First-principles data

Within r2SCAN, a Si dangling bond back-bonded to three N atoms near the interface of Si3N4 on the polar faces of Al0.25Ga0.75N (1.0 Å into the amorphous Si3N4 from interface 2, the N face, (000-1), of Al0.25Ga0.75N against Si3N4, total charge 0, reaction: Si-H + HF → Si-F + H2) (remark: one path at one site in one model; not checked against measurements) is found to have a forward activation energy of 1.88 eV, a barrier height for the reverse reaction of 1.75 eV and a ΔE_rxn of 0.13 eV. Within LAK on r2SCAN geometries, cubic ZnS (F-43m) with I on 6.25% of the S sites (1.6×10²¹ cm⁻³) (periodic array of neutral dopants, at the undoped r2SCAN lattice, no spin-orbit coupling) (remark: not checked against measurements) is found to have a shift with doping of the lowest-lying state of the split conduction band minimum (CBM) of -0.136 eV, a fraction of conduction-band-edge spectral weight in the lowest of the split levels of 69 %, a shift of the second-lowest split CBM level upon doping of 0.506 eV and a CB-edge spectral weight in the 2nd-lowest split level of 30 %. An In atom (bonded to 5 O at 2.04 to 2.32 Å) in amorphous oxide with a metal composition of In:Ga:Zn = 2:3:1 (no defects, quench #4) was studied in r2SCAN with semicore states (remark: such values missed their lab check, which had only other elements; a learned potential made the glass), where its ¹¹⁵In nuclear quadrupole coupling constant (C_Q) equals -69 MHz. Within r2SCAN on HSE06 geometries, the Be_Zr defect in monoclinic zirconia (charge -1, spin 1/2, about C1 symmetry, nucleus: O with 3 Zr at 2.06 to 2.12 Å, 2.86 Å from the atom with the most spin) (remark: this charge is never the stable one; in a test radical the isotropic part was over 25% off the all-electron value) is found to have an isotropic hyperfine parameter a for ¹⁷O of -4.75 MHz and an anisotropic ¹⁷O hyperfine coupling constant b (A∥ = a + 2b) of -3.07 MHz. antipolar orthorhombic (Pbca) Hf0.5Zr0.5O2 with Er on 6.25% of the cation sites and compensating vacancies on 1.56% of the O sites (clamped to the polar phase's (111) plane at +2% biaxial strain, in its own lowest orientation, one quasi-random Hf15Zr15Er2O63 cell) was studied in HSE06 on r2SCAN+rVV10 geometries (remark: not checked against measurements; 4f levels left out), where its highest occupied state relative to that of the polar Pca2_1 film (anion alignment) equals -0.07 eV and its conduction-band offset relative to the polar Pca21 film (anion-aligned) equals 0.14 eV. Within r2SCAN, P on Si's site next to Ti on Si's site in beta-Si3N4 in P63/m (in its lowest form at each charge) (remark: the supercell may bias an open shell's anisotropy; not checked against measurements) is found to have a ∂E^f/∂ε_biax, (001) plane, tensile ε > 0, q = -2, E_F = VBM of -341 meV/%, a rate of change of the formation energy with uniaxial-stress tensile strain along [100], q = -2, Fermi energy at the valence band edge, lowest value over orientations of -196 meV/% and a max. dE_f/dε over orientations (uniaxial stress ∥ [100], tensile ε > 0, q = -2, E_F = E_VBM) of -49 meV/%. Within r2SCAN+rVV10, a surface Y atom (bonded to 5 O and F, and to Cl of the adsorbate; 1.4 Å below the adsorbate-free surface's top heavy atom; one of 2 alike) beside reacted MoO2Cl2 (split into ClMoO2 (on O and Y) and Cl (on Y)) on fluorinated bixbyite Y2O3(111) surface (3.1 bridging F/nm²) (adsorbed at a surface density of 0.52 × 10¹⁴ per cm²) (remark: other products may be lower) is found to have an Y-O bond length (min) of 2.24 Å, a maximum Y–O bond length of 2.38 Å, an internuclear distance of the yttrium-fluorine bond of 2.70 Å and a surface–adsorbate Y–Cl bond length of 2.97 Å. Within HSE06 ΔSCF on r2SCAN geometries, an O atom (neighbours Ga at 1.88 Å (which has 6 O), Ga at 1.92 Å (5 O), Zn at 1.94 Å (4 O), Zn at 2.37 Å (5 O)) in amorphous oxide with a metal composition of In:Ga:Zn = 3:2:1 (no defects, quench #6) (remark: not checked against measurements; a learned potential made the glass) is found to have an O 1s core-level shift (CLS) from the mean O binding energy in the pristine film of 0.05 eV. Within RPBE//rev-vdW-DF2, dissociation of adsorbed SiH2I2 into SiH2I* and I* on the Ni/Si-terminated (111) surface of NiSi at an I precoverage of 5.2 nm⁻² (1.16 nm² surface supercell) (remark: the surface itself rearranges) is found to have a transition-state energy relative to the gas-phase reactant of 2.67 eV. Within RPBE//r2SCAN+rVV10, the etch step HCl(g) → Cl (on 2 La) + H (on 1 OH) (HCl splitting its H-Cl bond, starting over La and O) on hydroxylated hexagonal La2O3(0001), with 10.0 OH per nm² (1.20 nm² supercell) (remark: not checked against measurements; the surface has many forms, and lower ones may exist; the surface is metastable, as it has a lower form) is found to have an E(product) − E(separated reactants) of -0.87 eV. reaction of Zn(OH)(H2O)2-OZn(OH)(H2O)2 with H2C2O4 in water breaking the Zn-O bond (cluster model of an In, Ga, Zn or Sn oxide such as IGZO or ITO) (plus 3 explicit H2O, etchant conc. 1 M, route beginning with attachment of the incoming group to the metal) was studied in ωB97M-V/C-PCM//B3LYP-D4 (remark: this method missed its lab check; the metal has fewer neighbors than in many solids, so may react far more easily than its film; the metal may hold too few waters; ωB97M-V's barriers on metals are below measured ones; forms with a further bridge, which can be much lower, were left out), where its ΔG‡(25 °C, largest rise from reactants or any earlier minimum) equals 41.8 kJ/mol and its log10 of the Eyring rate constant per bond (s⁻¹) at 25 °C and 1 M etchant equals 5.5. Within RPBE-D3//r2SCAN+rVV10, CH4 adsorbed on bare Si(111), with adatoms and rest atoms (2×2) (molecularly adsorbed at 0.65 per nm²) (remark: the same calculation in r2SCAN+rVV10 missed its lab check) is found to have an adsorption energy, defined as E(adsorbate/surface) − E(surface) − E(free adsorbate) of -0.16 eV. a shorted capacitor of polar (Pca21) HfO2 (001) between N-ended TiN(111) electrodes (8 cation planes thick, rock-salt TiN strained to fit the film, abrupt single-domain model, polarization counted from cubic fluorite) was studied in PBEsol with a finer k-mesh on r2SCAN+rVV10 geometries (remark: the same calculation in r2SCAN+rVV10 missed its lab check; an electrode reconstructed; includes any change in the interface's bonding), where its n-type SBH difference between polarization states (away from minus toward the electrode) equals -1.78 eV. F on N's site with added H near the interface of Al2O3 on GaN(0001) (in the GaN, 0.4 Å away from interface 1 with Al2O3, gallium face (0001)) was studied in HSE06 (remark: one site in one model; one charge is only metastable; includes a wider rearrangement of the stack; this method missed its lab check), where its +1/0 trap level above the GaN valence band edge equals 3.53 eV. O-vacancy defect near the interface between GeO2 and Ge(001) (2.1 Å into the amorphous GeO2 from interface 1, total charge 0, reaction: Ge-Ge + HF → Ge-F + H-Ge) was studied in HSE06 (remark: one path at one site in one model; not checked against measurements), where its barrier height for the reverse reaction equals 1.60 eV. the SiH2(GeH3)-GeH3 + H2O2 reaction in water (Si–Ge bond oxidation, cluster model of SiGe) (+1 explicit H2O, [etchant] = 1 M, one-step oxidation mechanism) was studied in DLPNO-CCSD(T)/CBS//B3LYP-D4 plus ωB97M-V/SMD solvation (remark: this method missed its lab check; the change with temperature is unreliable; ωB97M-V's barriers for Ge and SiGe are far above those from measured etch rates), where its log10 of the Eyring rate constant per bond (s⁻¹) at 80 °C and 1 M etchant equals -10.8.